HgZn2Te3 in P3m1 / PET-OMat-S (machine-learned potential) / bulk modulus B_0: 39 GPa
Ca4Zn3Sn in R-3m, Ga substituting for Zn (8-fold site), 1 in 12 / MACE-MPA-0 (machine-learned potential) / energy of substitution: -0.51 eV
tetragonal V₅Al₄ in I4/mmm, substitutional Ti on the vanadium site (Ti_V) (next to 6 Al and 6 V), 1 out of 15 / r2SCAN meta-GGA / density of states within about 0.4 eV of the Fermi energy: 0.636 states/eV per atom
hexagonal RaO (112̄0) surface in P6₃/mmc, 11.6 Å thick film / GGA-PBEsol / electron affinity: 0.98 eV